DFT results

Ba1 O6 Pb1 Sn2 (P4/mmm), +0.5% uniaxial strain along [001] / WC (remark: doubtful) / m_h* (harmonic average over directions): 1.504 m0
K1 O6 Sc1 Zr2 (Pmm2) / PBE (remark: doubtful) / m_h* (harmonic average over directions): 1.987 m0
As1 B3 N1 P1 (P3m1) / r2SCAN / m_h* (harmonic average over directions): 0.269 m0
Al6 S1 Se5 (Cm) / r2SCAN+D3(BJ) / m_h* (harmonic average over directions): 0.523 m0
Ba2 Bi2 O5 (P21/c) / BLYP / m_h* (harmonic average over directions): 1.499 m0
As1 S1 Sb1 Te2 (R3m) / PBE+D3(BJ) / m_h* (harmonic average over directions): 0.154 m0
C1 Sn1 (P3m1) / PBEsol / m_h* (harmonic average over directions): 0.205 m0
Ba6 Bi1 Na2 O12 Ta1 (R-3) / LDA (remark: doubtful) / m_h* (harmonic average over directions): 3.500 m0
Cd3ZnSe4 (P3m1), +1.5% shear strain between [11-20] and [1-100] / GLLB-SC / m_h* (harmonic average over directions): 0.319 m0
Mo1 O6 W1 (I4/mmm) / PBEsol (remark: doubtful: the gap is so narrow that the bands may be inverted) / m_h* (harmonic average over directions): 1.800 m0
Ce1 O1 S1 (F-43m) / r2SCAN / m_h* (harmonic average over directions): 1.241 m0
O4 Sn3 Zn1 (P4mm) / LDA / m_h* (harmonic average over directions): 0.965 m0
Si1 Sn1 (R3m), -3% biaxial strain in the (0001) plane / PBE / m_h* (harmonic average over directions): 0.103 m0 / energy difference ΔE with respect to the unstrained lattice: 22.35 meV/atom / mean in-plane normal stress in the tension-positive convention: -4.440 GPa
Ge1 Si11 (Cm) / PBEsol (remark: doubtful: the gap is so narrow that the bands may be inverted) / m_h* (harmonic average over directions): 0.248 m0
Mg6 Se8 Sn1 Zn1 (C2/m), -3% biaxial strain in the (001) plane / GLLB-SC / m_h* (harmonic average over directions): 0.593 m0
3R-MoSe2 (R3m) / optB88-vdW / m_h* (harmonic average over directions): 0.987 m0; vs lab value: MoSe2 (phase not stated): hole mass 0.75 m_e (monolayer, spin-resolved, heavier of two spin-split valence bands)
Al1 Cd2 In1 O5 (P63/mmc) / r2SCAN / m_h* (harmonic average over directions): 3.649 m0
Mg1 O8 Sn1 Ta2 (Amm2), +0.5% biaxial strain in the (010) plane / PBE / m_h* (harmonic average over directions): 1.519 m0 / energy difference ΔE with respect to the unstrained lattice: 0.267 meV/atom / mean in-plane normal stress in the tension-positive convention: 0.755 GPa
Al1 Ga1 N2 (P3m1), -0.8% biaxial strain in the (0001) plane / PBEsol / m_h* (harmonic average over directions): 0.660 m0 / energy difference ΔE with respect to the unstrained lattice: 2.044 meV/atom / mean in-plane normal stress in the tension-positive convention: -3.654 GPa
TiSiC2 (P3m1) / PBE / m_h* (harmonic average over directions): 1.736 m0
Cu4In3AlO8 (C2/m) / vdW-DF-cx (remark: doubtful) / m_h* (harmonic average over directions): 3.810 m0
Pb5STe4 (I4/mmm), +0.75% biaxial strain in the (001) plane / PBE (remark: doubtful) / m_h* (harmonic average over directions): 0.146 m0
SiGe (Imm2), -0.5% biaxial strain in the (010) plane / vdW-DF2 / m_h* (harmonic average over directions): 0.149 m0
Bi1 Cs2 F6 In1 (Fm-3m) / PBEsol / m_h* (harmonic average over directions): 0.301 m0